Formula, Space group, Theory, Result
Cr2ZrTe4, C2/m, r²SCAN+rVV10, formation energy -0.6 eV per atom
NiPt3Zn, C2/m, r²SCAN, field gradient Vzz (Ni) -5.01 ×10²¹ V/m²; field gradient's asymmetry (Ni) 0.01; quadrupole coupling size (Ni) 19.6 MHz; highest NQR line (Ni) 9.81 MHz; field gradient Vzz (Zn) 1.75 ×10²¹ V/m²; field gradient's asymmetry (Zn) 0.11